Relaxed structures from a DFT study of C on P's site at the In core of the 90° Shockley partial in InP (F-43m)

They can include metastable forms and reference structures, such as a clean host or a free molecule. Learned potentials proposed many of the starting structures, and made any amorphous part.

The defect in the dipole's cell (CIn288P287, charge +1), relaxed in r2SCAN:
576
Lattice="20.4103 -20.5032 0.021 22.9027 20.5032 -0.0398 0 0 16.707" pbc="T T T"
In 23.619 -16.653 0.017
In 18.697 -13.222 0.01
P 11.439 -10.649 0.025
In 8.97 -6.361 0.018
In 30.7 -6.428 0.018
P 30.777 -3.862 0.004
P 37.694 -3.928 -0.003
P 8.892 -3.792 0.021
In 3.975 -2.981 0.013
In 1.121 0.433 0.009
In 8.305 0.423 0.047
P 36.88 2.94 -0.007
P 17.419 6.435 -0.006
P 24.593 6.415 -0.011
P 31.889 6.367 0.038
In 19.825 7.274 -0.012
In 27.017 7.267 -0.003
In 34.315 7.268 -0.006
P 12.651 9.792 -0.016
P 19.835 9.825 -0.002
P 27.056 9.83 -0.007
In 15.044 10.632 0.027
In 22.234 10.691 -0.012
In 29.478 10.69 0.009
P 22.184 13.25 -0.016
P 29.454 13.258 -0.011
In 17.393 14.029 -0.007
In 24.591 14.105 -0.02
P 24.464 16.663 -0.035
In 19.641 17.496 -0.031
P 3.554 -0.441 0.08
In 31.867 3.787 0.11
P 15.007 13.178 0.084
In 33.181 -3.085 0.285
P 33.932 -0.614 0.899
P 36.005 -0.626 1.741
In 15.411 -3.115 1.792
P 12.804 -3.75 1.933
In 11.507 0.641 1.949
In 12.678 -6.328 2.018
P 20.026 -3.838 2.031
In 22.458 -2.978 2.046
P 30.047 -0.498 1.999
P 22.925 -0.44 2.045
In 25.368 0.443 1.981
In 40.854 0.452 2.041
In 6.755 3.906 2.049
In 9.051 7.303 2.038
P 22.851 20.059 2.05
P 17.627 -17.503 2.091
In 20.036 -16.64 2.098
P 19.91 -14.086 2.094
P 27.079 -14.055 2.072
In 15.031 -13.253 2.098
In 22.315 -13.234 2.094
P 15.038 -10.674 2.092
P 22.283 -10.68 2.085
P 29.445 -10.665 2.077
In 31.857 -9.893 2.085
In 10.217 -9.77 2.114
In 17.452 -9.774 2.075
In 24.679 -9.816 2.088
P 31.845 -7.358 2.088
P 24.716 -7.263 2.079
P 10.233 -7.184 2.106
P 17.494 -7.205 2.051
In 19.927 -6.396 2.092
In 27.113 -6.418 2.079
P 27.216 -3.86 2.067
P 5.24 -3.81 2.112
In 36.514 -3.139 2.1
In 29.613 -3.038 2.087
In 7.666 -2.92 2.142
P 15.787 -0.513 2.062
In 4.817 0.435 2.133
In 18.233 0.413 2.052
P 4.4 2.977 2.079
P 18.479 2.971 2.065
P 25.698 2.989 2.054
P 11.371 3.138 2.059
In 35.545 3.727 2.079
In 20.889 3.848 2.064
In 28.156 3.824 2.066
In 13.786 3.922 2.117
P 35.51 6.324 2.069
P 20.995 6.405 2.077
P 28.239 6.391 2.078
P 13.828 6.452 2.078
In 30.675 7.238 2.13
In 16.237 7.258 2.093
In 23.4 7.279 2.077
P 16.24 9.801 2.11
P 23.435 9.839 2.078
P 30.706 9.819 2.096
In 18.634 10.66 2.089
In 25.848 10.7 2.079
P 18.585 13.212 2.091
P 25.817 13.263 2.072
In 20.972 14.087 2.075
In 28.236 14.128 2.079
P 20.841 16.643 2.058
In 23.23 17.512 2.052
In 34.225 -6.536 2.219
P 7.296 -0.368 2.246
P 33.033 2.887 2.248
P 34.164 -3.999 2.406
In 32.349 0.419 2.646
P 12.351 -0.488 4.024
In 28.821 0.427 4.029
In 37.088 0.431 3.992
P 16.41 -3.788 4.111
P 23.653 -3.842 4.136
In 11.655 -2.99 4.09
In 18.886 -3.003 4.15
In 26.063 -2.986 4.144
P 26.434 -0.441 4.115
P 39.57 -0.435 4.059
In 21.75 0.43 4.144
P 14.941 2.969 4.15
P 22.068 2.982 4.149
P 36.851 2.974 4.148
In 39.291 3.845 4.131
In 24.492 3.854 4.143
P 10.245 6.525 4.138
P 24.446 16.653 4.144
In 19.641 17.529 4.134
P 21.23 -17.516 4.184
In 23.628 -16.656 4.19
P 16.275 -14.098 4.179
P 23.504 -14.104 4.182
In 18.691 -13.227 4.174
In 25.894 -13.244 4.18
P 11.423 -10.681 4.196
P 18.665 -10.665 4.159
P 25.851 -10.694 4.174
In 28.243 -9.861 4.171
In 13.838 -9.768 4.174
In 21.083 -9.827 4.172
P 21.136 -7.27 4.165
P 28.245 -7.322 4.17
P 13.868 -7.186 4.152
In 30.658 -6.59 4.183
In 16.323 -6.359 4.162
In 23.536 -6.399 4.163
In 9.031 -6.261 4.198
P 30.636 -4.067 4.16
P 37.705 -3.901 4.202
P 9.07 -3.649 4.204
In 3.948 -2.988 4.19
P 3.562 -0.442 4.174
P 19.303 -0.449 4.186
In 1.148 0.437 4.152
In 14.737 0.418 4.195
P 29.351 2.946 4.176
P 7.861 3.108 4.168
In 17.337 3.842 4.164
In 10.218 4.004 4.198
P 17.407 6.394 4.176
P 24.608 6.417 4.157
P 31.878 6.351 4.242
In 34.31 7.236 4.164
In 12.653 7.296 4.173
In 19.807 7.255 4.167
In 27.03 7.279 4.162
P 12.643 9.831 4.17
P 19.828 9.808 4.173
P 27.077 9.848 4.163
In 15.052 10.619 4.208
In 22.225 10.681 4.167
In 29.501 10.726 4.175
P 22.178 13.238 4.162
P 29.508 13.309 4.163
In 17.396 14.047 4.185
In 24.581 14.096 4.158
In 31.847 3.773 4.33
P 15.027 13.156 4.261
In 8.365 0.596 4.406
In 32.922 -3.122 4.485
P 32.248 -0.633 5.123
In 10.829 0.595 5.751
P 30.168 -0.631 5.941
P 36.125 -0.5 6.137
In 40.827 0.437 6.149
P 17.526 -7.249 6.245
P 27.175 -3.889 6.246
P 20.095 -3.849 6.238
In 29.571 -3.124 6.23
In 22.517 -2.98 6.241
P 22.929 -0.437 6.229
In 25.341 0.46 6.226
P 11.429 3.048 6.201
P 25.68 3.003 6.241
In 20.897 3.843 6.241
In 28.123 3.854 6.237
P 13.837 6.418 6.239
In 9.05 7.304 6.245
In 23.405 7.27 6.246
P 25.805 13.244 6.245
In 20.975 14.098 6.247
In 28.22 14.102 6.246
P 20.839 16.657 6.226
In 23.229 17.526 6.231
P 22.863 20.077 6.197
P 17.602 -17.515 6.263
In 20.018 -16.653 6.268
P 19.897 -14.095 6.266
P 27.076 -14.058 6.285
In 15.072 -13.222 6.271
In 22.306 -13.247 6.271
P 15.053 -10.657 6.259
P 22.272 -10.69 6.264
P 29.444 -10.66 6.266
In 31.853 -9.873 6.287
In 10.218 -9.777 6.283
In 17.478 -9.81 6.258
In 24.668 -9.824 6.259
P 24.702 -7.271 6.255
P 31.844 -7.334 6.295
P 10.233 -7.19 6.284
In 19.951 -6.407 6.252
In 27.101 -6.442 6.259
In 12.679 -6.329 6.267
P 5.21 -3.845 6.269
P 12.748 -3.739 6.287
In 36.505 -3.047 6.274
In 7.623 -2.932 6.276
In 15.256 -2.942 6.257
P 7.005 -0.436 6.328
In 4.63 0.427 6.306
In 18.126 0.425 6.29
P 4.373 2.983 6.27
P 18.49 2.971 6.25
In 35.638 3.845 6.279
In 6.736 3.897 6.283
In 13.819 3.869 6.251
P 20.999 6.402 6.252
P 28.228 6.414 6.258
P 35.556 6.404 6.255
In 16.234 7.252 6.271
In 30.661 7.263 6.305
P 16.243 9.798 6.293
P 23.434 9.83 6.252
P 30.7 9.836 6.271
In 18.637 10.653 6.262
In 25.847 10.684 6.251
P 18.595 13.203 6.263
In 34.235 -6.526 6.364
P 15.666 -0.397 6.396
P 33.217 2.94 6.429
P 34.187 -3.983 6.483
In 33.842 0.465 6.819
P 10.554 -0.455 8.083
P 26.634 -0.429 8.241
In 29.122 0.437 8.183
In 37.364 0.405 8.171
In 28.265 -9.802 8.35
P 21.136 -7.264 8.346
P 13.897 -7.237 8.337
In 16.337 -6.403 8.343
In 23.542 -6.397 8.346
P 16.476 -3.846 8.332
P 23.686 -3.835 8.335
In 18.924 -2.998 8.337
In 26.092 -2.958 8.333
In 11.278 -2.929 8.279
P 19.372 -0.462 8.317
P 39.755 -0.449 8.285
In 21.773 0.439 8.311
P 36.879 2.936 8.347
P 7.93 2.983 8.339
P 22.075 2.989 8.333
P 29.386 2.978 8.305
P 15.012 3.095 8.338
In 10.283 3.905 8.303
In 17.386 3.903 8.342
In 24.491 3.868 8.332
In 39.293 3.855 8.328
P 10.252 6.449 8.31
P 24.599 6.422 8.342
In 34.306 7.249 8.348
In 12.654 7.254 8.329
In 19.838 7.287 8.343
P 12.649 9.793 8.337
P 27.053 9.828 8.347
In 22.24 10.698 8.341
P 29.442 13.245 8.343
P 22.186 13.255 8.337
In 17.394 14.03 8.347
In 24.591 14.107 8.334
P 24.462 16.664 8.319
In 19.642 17.498 8.323
P 21.212 -17.516 8.364
In 23.606 -16.652 8.373
P 16.279 -14.091 8.365
P 23.504 -14.095 8.363
In 18.699 -13.234 8.362
In 25.883 -13.193 8.357
P 11.417 -10.672 8.379
P 18.672 -10.674 8.355
P 25.866 -10.645 8.352
In 13.845 -9.807 8.357
In 21.086 -9.824 8.354
P 28.296 -7.251 8.352
In 8.956 -6.38 8.375
In 30.698 -6.425 8.371
P 30.771 -3.859 8.357
P 37.695 -3.926 8.351
P 8.858 -3.822 8.378
In 3.973 -2.98 8.369
P 3.546 -0.44 8.432
In 1.116 0.433 8.363
In 8.169 0.409 8.419
P 17.445 6.444 8.353
P 31.881 6.359 8.391
In 27.021 7.267 8.35
P 19.844 9.836 8.353
In 15.043 10.632 8.382
In 29.474 10.681 8.362
P 15.007 13.179 8.438
In 14.548 0.581 8.53
In 31.864 3.781 8.463
In 33.177 -3.084 8.639
P 33.931 -0.614 9.253
In 12.068 0.595 9.828
P 36.004 -0.626 10.095
P 12.762 -3.727 10.298
In 25.395 0.448 10.331
P 17.626 -17.504 10.448
P 27.079 -14.059 10.427
P 22.279 -10.679 10.444
P 29.444 -10.667 10.429
In 31.854 -9.891 10.436
In 17.464 -9.826 10.449
In 24.676 -9.813 10.444
P 31.843 -7.355 10.441
P 17.518 -7.262 10.444
P 24.714 -7.257 10.438
In 19.944 -6.413 10.437
In 27.111 -6.411 10.436
In 12.682 -6.311 10.398
P 20.096 -3.851 10.434
P 27.208 -3.853 10.43
In 15.291 -2.955 10.43
In 22.518 -2.973 10.425
In 29.608 -3.036 10.444
P 15.931 -0.464 10.422
P 30.041 -0.496 10.354
P 22.96 -0.432 10.386
In 18.298 0.421 10.433
In 40.86 0.452 10.4
P 4.387 2.976 10.434
P 11.431 3.038 10.379
P 18.517 2.978 10.424
P 25.707 2.996 10.409
In 35.544 3.721 10.434
In 28.163 3.827 10.422
In 6.745 3.899 10.396
In 13.793 3.939 10.396
In 20.909 3.857 10.427
P 35.506 6.317 10.424
P 21.009 6.413 10.432
P 28.242 6.394 10.433
P 13.846 6.471 10.433
In 9.053 7.298 10.383
In 16.25 7.269 10.439
In 23.41 7.285 10.433
P 23.439 9.843 10.433
In 18.639 10.668 10.442
In 25.851 10.7 10.435
P 18.588 13.219 10.445
P 25.816 13.262 10.427
In 20.975 14.091 10.429
In 28.233 14.124 10.435
P 20.843 16.647 10.412
In 23.232 17.515 10.407
P 22.86 20.063 10.414
In 20.034 -16.639 10.458
P 19.906 -14.084 10.456
In 15.029 -13.266 10.455
In 22.313 -13.235 10.452
P 15.036 -10.688 10.452
In 10.218 -9.769 10.473
P 10.237 -7.182 10.46
P 5.235 -3.817 10.468
In 36.512 -3.139 10.454
In 7.663 -2.929 10.511
In 4.784 0.432 10.504
In 30.677 7.239 10.485
P 16.248 9.812 10.464
P 30.707 9.821 10.451
In 34.224 -6.535 10.572
P 7.241 -0.388 10.637
P 33.03 2.885 10.602
P 34.162 -3.998 10.759
In 32.345 0.417 11
P 12.349 -0.423 12.221
In 37.088 0.431 12.346
P 39.57 -0.434 12.414
In 28.821 0.429 12.39
P 21.232 -17.516 12.543
In 23.629 -16.657 12.548
P 16.275 -14.099 12.539
P 23.505 -14.104 12.539
In 18.691 -13.226 12.543
In 25.895 -13.244 12.531
P 18.664 -10.664 12.549
P 25.851 -10.694 12.528
In 28.243 -9.861 12.521
In 13.836 -9.762 12.531
In 21.082 -9.825 12.533
P 21.134 -7.268 12.526
P 28.244 -7.322 12.524
P 13.868 -7.18 12.517
In 30.657 -6.589 12.537
In 16.33 -6.374 12.536
In 23.534 -6.395 12.524
P 30.635 -4.066 12.515
P 23.652 -3.837 12.533
In 3.951 -2.99 12.546
In 18.898 -3.011 12.53
In 26.062 -2.981 12.518
In 11.697 -2.903 12.481
P 19.409 -0.47 12.53
P 26.432 -0.435 12.481
In 1.155 0.437 12.524
In 14.75 0.375 12.49
In 21.823 0.433 12.506
P 14.944 2.949 12.46
P 29.352 2.948 12.535
P 22.086 2.988 12.512
P 36.851 2.974 12.504
P 7.876 3.097 12.505
In 17.328 3.833 12.499
In 39.291 3.845 12.489
In 24.505 3.86 12.503
In 10.249 3.966 12.451
P 17.414 6.389 12.524
P 24.616 6.423 12.515
P 10.252 6.499 12.472
In 34.31 7.238 12.519
In 12.65 7.303 12.508
In 19.81 7.255 12.517
In 27.036 7.284 12.518
P 12.641 9.837 12.522
P 19.831 9.809 12.525
P 27.082 9.853 12.518
In 22.227 10.682 12.521
In 29.507 10.732 12.531
P 22.179 13.239 12.516
P 29.517 13.315 12.516
In 17.396 14.049 12.539
In 24.582 14.097 12.512
P 24.448 16.653 12.5
In 19.641 17.53 12.488
P 11.423 -10.679 12.552
In 9.043 -6.246 12.553
P 37.705 -3.9 12.555
P 16.427 -3.812 12.58
P 9.099 -3.636 12.563
P 3.571 -0.443 12.566
P 31.878 6.353 12.598
In 15.052 10.622 12.557
P 15.027 13.159 12.614
In 31.847 3.774 12.685
In 32.921 -3.122 12.84
In 8.358 0.583 12.759
P 32.247 -0.633 13.479
In 10.88 0.643 13.981
P 30.168 -0.631 14.299
P 36.123 -0.5 14.49
In 40.824 0.438 14.505
P 11.418 3.082 14.527
In 13.795 3.891 14.495
P 17.604 -17.514 14.619
In 20.02 -16.653 14.627
P 19.899 -14.096 14.629
P 27.083 -14.062 14.633
In 15.073 -13.209 14.627
In 22.307 -13.244 14.627
P 22.273 -10.687 14.622
P 29.447 -10.668 14.613
P 15.055 -10.643 14.615
In 31.853 -9.873 14.639
In 10.223 -9.767 14.641
In 17.468 -9.763 14.638
In 24.669 -9.824 14.613
P 24.701 -7.271 14.613
P 31.844 -7.335 14.649
P 10.242 -7.18 14.637
In 19.935 -6.394 14.604
In 27.1 -6.444 14.615
In 12.683 -6.302 14.642
P 27.179 -3.891 14.61
P 5.219 -3.842 14.624
In 29.573 -3.124 14.588
In 22.463 -2.981 14.627
In 36.506 -3.047 14.628
In 7.639 -2.949 14.62
P 15.807 -0.523 14.621
P 22.932 -0.444 14.616
In 18.252 0.411 14.61
In 25.341 0.458 14.6
P 4.392 2.983 14.623
P 18.482 2.97 14.599
P 25.681 3.003 14.604
In 20.895 3.844 14.598
In 6.757 3.896 14.617
In 28.123 3.856 14.596
In 35.639 3.85 14.634
P 13.837 6.431 14.582
P 20.998 6.402 14.606
P 28.231 6.416 14.615
P 35.559 6.41 14.61
In 9.058 7.295 14.572
In 16.235 7.259 14.604
In 23.405 7.271 14.601
P 16.243 9.802 14.644
P 23.435 9.83 14.607
P 30.705 9.842 14.627
In 18.638 10.653 14.613
In 25.848 10.686 14.606
P 18.596 13.203 14.617
P 25.809 13.247 14.599
In 20.976 14.098 14.601
In 28.226 14.104 14.597
P 20.839 16.656 14.58
In 23.229 17.525 14.585
P 22.859 20.075 14.557
P 17.505 -7.202 14.65
In 34.236 -6.526 14.717
P 20.032 -3.839 14.656
P 12.811 -3.718 14.66
P 7.064 -0.445 14.724
In 4.674 0.43 14.686
In 30.664 7.268 14.662
P 34.188 -3.983 14.835
P 33.219 2.943 14.783
In 15.417 -3.119 14.885
In 33.842 0.467 15.172
P 10.837 -0.381 16.472
In 29.12 0.438 16.541
In 37.361 0.408 16.523
In 11.335 -2.942 16.648
P 39.749 -0.451 16.637
P 26.632 -0.432 16.609
In 10.265 3.94 16.61
P 21.224 -17.517 16.716
P 16.28 -14.085 16.717
P 23.51 -14.096 16.715
In 25.888 -13.195 16.704
P 18.672 -10.662 16.712
P 25.87 -10.648 16.703
In 13.867 -9.751 16.708
In 21.085 -9.81 16.708
In 28.27 -9.809 16.698
P 21.125 -7.254 16.703
P 28.3 -7.258 16.703
P 13.959 -7.179 16.685
In 23.531 -6.4 16.702
In 16.361 -6.088 16.701
C 16.463 -3.858 16.696
P 23.676 -3.838 16.693
In 18.589 -3.125 16.694
In 26.082 -2.959 16.69
P 19.317 -0.561 16.692
In 21.715 0.404 16.682
In 15.135 0.673 16.681
P 7.938 2.983 16.69
P 22.053 2.963 16.687
P 29.389 2.979 16.661
P 14.915 3.143 16.671
In 17.371 3.898 16.685
In 24.473 3.857 16.687
In 39.293 3.86 16.681
P 10.25 6.471 16.662
In 12.656 7.255 16.674
